According to CCSD(T)//ωB97X-D3(BJ), the gas-phase DEA channel BH2(CH=CH2) + e⁻ → C2H3⁻ + BH2 (remark: not checked against measurements) has a thermochemical threshold at 0 K of 4.31 eV.

At the r2SCAN-D4//ωB97X-D3(BJ) level, the gas-phase dissociative ionization e⁻ + IrCl3Br → IrCl2Br⁺ + Cl + 2 e⁻ (remark: not checked against measurements; a ground state's spin is unsure) shows a thermochemical threshold at 0 K of 11.72 eV.